First-principles data

According to PBEsol+SOC, a slab cut parallel to the (001) plane of CeTeCl (approx. thickness 8 Å, Se instead of the outermost Te) has an electronic DOS in a window of about ±0.2 eV centered on the Fermi energy of 2.651 states/eV per atom, a largest atomic spin magnetic moment of 0.939 μ_B and a largest orbital moment magnitude on any atom of 1.021 μ_B.
According to OFR2, Ba2Pt6AlP (R-3m) has an electronic DOS in a window of about ±0.2 eV centered on the Fermi energy of 0.407 states/eV per atom.
According to LDA, the CuFe2S3(010) surface (Pnma) (4.8 Å slab) has an electronic DOS in a window of about ±0.2 eV centered on the Fermi energy of 0.658 states/eV per atom.
According to HSE06, the MgSc2Hf(10-10) surface (R-3m) (9.2 Å slab) has an electronic DOS in a window of about ±0.2 eV centered on the Fermi energy of 0.855 states/eV per atom.
At the PBEsol level, the Zr5Ti4Ir4(101) surface (I4/m) (7.9 Å slab) shows an electronic DOS in a window of about ±0.2 eV centered on the Fermi energy of 1.152 states/eV per atom.
According to r2SCAN+SOC, the BaBi3(311) surface (Pm-3m) (4.6 Å slab) has an electronic DOS in a window of about ±0.2 eV centered on the Fermi energy of 0.484 states/eV per atom.
At the r2SCAN+D3(BJ) level, the (001) surface of AuAsTe (C2/m) (13.1 Å film) shows an electronic DOS in a window of about ±0.2 eV centered on the Fermi energy of 0.134 states/eV per atom.
According to HSE12s, a slab cut parallel to the (001) plane of Nb2Co7 (approx. thickness 12 Å, Ni instead of the outermost Co) has an electronic DOS in a window of about ±0.2 eV centered on the Fermi energy of 0.361 states/eV per atom, a spin polarization near the Fermi level of 18.15 % and a largest atomic spin magnetic moment of 2.242 μ_B.
At the PBEsol level, the Hf2NbWC4(010) surface (C2/m) (4.7 Å slab) shows an electronic DOS in a window of about ±0.2 eV centered on the Fermi energy of 0.510 states/eV per atom.
According to GAM, MgNiSn2 (Cmmm) has an electronic DOS in a window of about ±0.2 eV centered on the Fermi energy of 0.345 states/eV per atom and an avg. Fermi velocity v_F of 7.222 10⁵ m/s.
At the HSE06 level, the Nb5Mo4(10-10) surface (P-3m1) (7.8 Å slab) shows an electronic DOS in a window of about ±0.2 eV centered on the Fermi energy of 0.696 states/eV per atom.
According to AM05, HfRhNiZn (I-4m2) has an electronic DOS in a window of about ±0.2 eV centered on the Fermi energy of 0.349 states/eV per atom and an avg. Fermi velocity v_F of 5.671 10⁵ m/s.